r2SCAN + SOC gives KTl3In2I6 (C2/m) a valence spin splitting of 0.00 meV, a valence spin splitting coefficient α of 0.00 eV Å, a conduction spin splitting of 0.00 meV and a conduction spin splitting coefficient α of 0.00 eV Å.
r2SCAN+U predicts that Ca₃YV₄O₁₂ (Pm) has a volume of 10.8 Å³/atom.
r²SCAN predicts that Sc8C3P2 (C2/m) has a net moment of 0.16 μB/atom.
r2SCAN+rVV10 predicts that SrCaMgAsP (Cmc2₁) has a mean Bader charge (Sr) of 1.45 e, a mean Bader charge (Ca) of 1.39 e, a mean Bader charge (Mg) of 1.57 e, a mean Bader charge (As) of -2.20 e and a mean Bader charge (P) of -2.20 e.
r²SCAN gives Co₂ZnGe₂ (Pmma) a mean Bader basin volume (Co) of 11.3 Å³, a mean Bader basin volume (Zn) of 12.0 Å³ and a mean Bader basin volume (Ge) of 15.5 Å³.
r2SCAN+U shifted to the HSE06 gap gives CeCmZr₂O₇ (Imma) a refractive index at 589 nm (along a) of 2.09, a refractive index at 589 nm (along b) of 2.08 and a refractive index at 589 nm (along c) of 2.08.
r²SCAN predicts that Pd₆SnB₂ (C2/m) has an interband ε2 (3 eV) of 9.7 and an interband ε2 (5 eV) of 7.9.
r2SCAN+rVV10 predicts that SnIr₂Te₆ (C2/m) has a states at the Fermi level per eV per atom of its element (Sn 5s) of 0.21, a states at the Fermi level per eV per atom of its element (Sn 5p) of 0.090, a states at the Fermi level per eV per atom of its element (Ir 5d) of 0.37, a states at the Fermi level per eV per atom of its element (Te 5s) of 0.028 and a states at the Fermi level per eV per atom of its element (Te 5p) of 0.37.
r²SCAN predicts that Hf₂VNi₂Pd₂As₄ (Pm) has a mean Bader basin volume (Hf) of 13.3 Å³, a mean Bader basin volume (V) of 11.2 Å³, a mean Bader basin volume (Ni) of 12.4 Å³, a mean Bader basin volume (Pd) of 18.1 Å³ and a mean Bader basin volume (As) of 20.1 Å³.
r²SCAN gives Zr₈C₃N₃S₂ (P-3m1) a wavelength (dip in reflectance) of 460 nm and a reflectance (dip in reflectance) of 36 %.
r²SCAN gives KEuMo2O8 (P-1) a mean electron mass of 45.00 m_e.
r2SCAN+rVV10 gives KMgNpTe₃ (P2₁/m) a nearest neighbours (Mg–Te) of 2.73 Å, a nearest neighbours (Np–Te) of 3.13 Å and a nearest neighbours (K–Te) of 3.51 Å.
r²SCAN gives CaPdSn₂ (P2₁/m) a states at the Fermi level of 0.39 per eV per atom.
r²SCAN gives ζ-MnZn₁₃ a states at the Fermi level per eV per atom of its element (Mn 3d) of 0.82 and a states at the Fermi level per eV per atom of its element (Zn 3d) of 0.006.
r²SCAN predicts that ScPd₁₂In₃ (P4/mmm) has a mean Bader charge (Sc) of 1.67 e, a mean Bader charge (Pd) of -0.35 e and a mean Bader charge (In) of 0.85 e.
HSE gives CsNaNbF₆ (P-31c) a calculated band gap of 2.41 eV.
r²SCAN predicts that Na₅GaO₄ (Pbca) has a mean Bader basin volume (Na) of 9.1 Å³, a mean Bader basin volume (Ga) of 9.2 Å³ and a mean Bader basin volume (O) of 20.2 Å³.
r2SCAN+rVV10 predicts that RbAgLaBr₅ (C2/c) has an electrons per atom (filled shells, Rb 4p) of 6.0, a band centre from the valence band top (filled shells, Rb 4p) of -9.58 eV, an electrons per atom (filled shells, Ag 4d) of 9.9, a band centre from the valence band top (filled shells, Ag 4d) of -1.77 eV, an electrons per atom (filled shells, La 5d) of 1.6 and an electrons per atom (filled shells, La 4f) of 0.2.
r²SCAN gives YPd₆Cu₅ (Cmmm) a plasma frequency of 4.19 eV, a rms Fermi velocity of 6.43 ×10⁵ m/s, a resistivity times mean free path of 19.1 ×10⁻¹⁶ Ω m², a lowest plasma frequency of 3.83 eV, a highest plasma frequency of 4.41 eV and a resistivity times mean free path along best axis of 17.9 ×10⁻¹⁶ Ω m².
r²SCAN predicts that ScPd₂ (Pnma) has a resistivity times mean free path along worst axis of 18.0 ×10⁻¹⁶ Ω m².
r2SCAN+rVV10 predicts that BaSb (P-6m2) has an energy above hull of 24 meV/atom, a cohesive energy of 3.71 eV/atom, a density of 5.03 g/cm³ and a formation energy with spin-orbit coupling of -1.202 eV/atom.
r²SCAN predicts that Sr₂Cu₄AlSi (P-3m1) has an interband ε2 (0.5 eV) of 51, an interband ε2 (0.75 eV) of 27, an interband ε2 (1 eV) of 16, an interband ε2 (1.25 eV) of 8.8, an interband ε2 (1.5 eV) of 12 and an interband ε2 (2 eV) of 10.
r²SCAN gives B1 GaN an electrons per atom (filled shells, Ga 4s) of 0.6, a band centre from the valence band top (filled shells, Ga 4s) of -6.76 eV, an electrons per atom (filled shells, Ga 4p) of 0.8, a band centre from the valence band top (filled shells, Ga 4p) of -3.99 eV, an electrons per atom (filled shells, N 2p) of 4.2 and a band centre from the valence band top (filled shells, N 2p) of -3.02 eV.
r²SCAN predicts that Ca6Rh2N (P21/c) has an electrons per atom (filled shells, Rh 4d) of 9.1, a band centre from the Fermi level (filled shells, Rh 4d) of -1.59 eV, an electrons per atom (filled shells, N 2p) of 4.9 and a band centre from the Fermi level (filled shells, N 2p) of -2.32 eV.